Simulation summary

## (010)-oriented Cs2SrZn2S4 surface (space group C2/m), 8.1 Å film
HSE06 hybrid DFT results
computed band gap: 2.5 eV

## Ni2AuIn2 (space group P4/mbm)
TM results
density of electronic states g(E) within roughly 0.4 eV on either side of the Fermi level: 0.516 states/eV per atom

## KTi3O6 (space group P21/m)
DFT-LDA results
remark: doubtful: it includes the strain energy of another functional's geometry
enthalpy of formation: -3.3 eV atom⁻¹

## ZrIr2Cu (space group P4/mmm)
vdW-DF-cx results
density of electronic states g(E) within roughly 0.4 eV on either side of the Fermi level: 0.721 states/eV per atom

## (100)-oriented SrAu3Si2 surface (space group C2/m), 14.6 Å film
r2SCAN meta-GGA results
remark: doubtful
density of electronic states g(E) within roughly 0.2 eV on either side of the Fermi level: 0.251 states/eV per atom

## MgZn5Se2Te4 (space group P3m1)
GW (G0W0 from r2SCAN) results
computed largest energy gap near the Fermi level: 2.014 eV
computed ε(lowest unoccupied) − ε(highest occupied): 2.014 eV

## (110)-oriented TiIrPdCu surface (space group F-43m), 6.4 Å film
HSE06 hybrid DFT results
density of electronic states g(E) within roughly 0.2 eV on either side of the Fermi level: 0.342 states/eV per atom

## W2MnB2 (space group P4/mbm), neutral B_i defect, 30-atom cell, from the pure elements
r2SCAN meta-GGA results
remark: not the ground state; doubtful
defect formation energy: 2.5 eV

## Co2AsTe2 (space group P63/mmc), freestanding sheet, 2 layers
rVV10 results
remark: doubtful
cleavage energy Ecl: 0.6 J m⁻²

## LiCNS (space group Pnma)
HSE06 hybrid DFT results
computed largest energy gap near the Fermi level: 4.818 eV
computed ε(lowest unoccupied) − ε(highest occupied): 4.818 eV

## MgTiPdIn (space group P4mm)
optB88-vdW results
density of electronic states g(E) within roughly 0.4 eV on either side of the Fermi level: 0.812 states/eV per atom

## Mn5Co6Si (space group Immm), neutral Si_Mn defect (site 1 of 3), 24-atom cell
HSE06 hybrid DFT results
density of electronic states g(E) within roughly 0.4 eV on either side of the Fermi level: 0.321 states/eV per atom
DOS spin polarization near EF: -4.37 %
net μ_spin per cell: 47.37 μ_B
maximum local spin moment: 3.639 μ_B